Q: What does HSE06 on r2SCAN+rVV10 geometries give for the alpha-PbO2-type polymorph of TiO2 with 4 gallium and 4 antimony co-substituted for titanium in every 8 formula units (lowest-energy configuration found, zero stress) (remark: the same calculation in r2SCAN+rVV10 missed its lab check; these methods wrongly put other TiO2 phases below rutile; the α-PbO2-type cell's phonons weren't tested)?
A: The ΔE_tot w.r.t. the rutile-type phase is 55.8 meV per formula unit.

Task: estimate the r2SCAN+rVV10 result for ZrO2 with the monoclinic P21/c structure, Y acceptors on 6.25% of the cation sublattice, O-site vacancies (1.56%) providing charge compensation (Zr30Y2O63 SQS supercell, one configuration, matched to the polar phase's (001) plane at -1% biaxial strain, own lowest-energy orientation).
Answer: volume per cation site 34.81 Å3 and (σxx + σyy)/2 with z along the plane normal, tensile positive -5.3 GPa

Task: estimate the HISS result for the point defect Te_{Si} in diamond cubic elemental silicon (spin-polarized, total moment 1 μB at charge state +1 and 0 μB at charge state 0) (remark: from an extrapolated curve; such barriers missed their lab check, and real ones can be far lower).
Answer: classical electron-capture energy barrier from the crossing of the configuration-coordinate curves, initial charge +1 0.34 eV

Task: estimate the HSE06 on r2SCAN+rVV10 geometries result for La,Y-codoped m-ZrO2 (P21/c), 6.25% La and 6.25% Y per cation site, compensating V_O on 3.12% of O sites (fully relaxed, single Zr28La2Y2O62 SQS) (remark: not checked against measurements; the polar phase is strongly distorted).
Answer: ΔE_HOMO relative to the polar Pca2_1 phase, aligned at the anions -0.12 eV and lowest unoccupied level relative to that of the polar Pca21 phase, aligned at the anions 0.03 eV

Q: What does r2SCAN + a Boltzmann size-effect model give for tetragonal Ta-Be compound Ta3Be2 (P4/mbm) ((111)-oriented single crystal, current direction [10-1], completely diffuse boundary scattering at the surfaces) (remark: not checked against measurements; its bulk resistivity comes from a calculation that missed its lab check; the phonons aren't converged)?
A: The line resistivity at 295 K (5 nm CD, aspect ratio 1) is 58.5 micro-ohm cm, the line resistivity at 295 K (10 nm CD, aspect ratio 1) is 46.1 micro-ohm cm and the line resistivity at 295 K (20 nm CD, aspect ratio 1) is 40.2 micro-ohm cm.

Q: What does r2SCAN ΔSCF give for a Ga atom (neighbours O at 1.93, 1.94, 2.00 and 2.05 Å; H at 1.65 Å; nearest metal Ga at 2.96 Å; 1.65 Å from the defect) at an O vacancy holding one H (charge +1; as H on metal; the missing O was bonded to 3 Ga; nearest metals Ga at 1.7 Å, Ga at 1.8 Å, Ga at 2.4 Å, Ga at 3.0 Å and Ga at 3.1 Å) in amorphous Ga2O3 (remark: not checked against measurements; a learned potential made the glass; includes a lasting rearrangement of the glass; without the cell's charged background, about 0.2 eV higher per unit of positive charge)?
A: The Ga 2p chemical shift in binding energy, referenced to the average of all Ga sites in the defect-free film is 0.23 eV.

Q: What does r2SCAN+rVV10//rev-vdW-DF2 give for the reaction CH3C* → CH2C* + H* on N/Ti-terminated TiN(100) (remark: not checked against measurements)?
A: The reaction energy relative to isolated adsorbed species, without coadsorbate interactions is 0.47 eV.

Task: estimate the scalar-relativistic CCSD(T) result for an isolated system of one neutral palladium atom and one neutral mercury atom (lowest-energy state found, classical scattering from the repulsive branch, as a function of c.m. collision energy) (remark: not checked against measurements).
Answer: cross section for momentum transfer at an energy of 100 eV 5.67 Å² and cross section for momentum transfer at an energy of 300 eV 3.69 Å²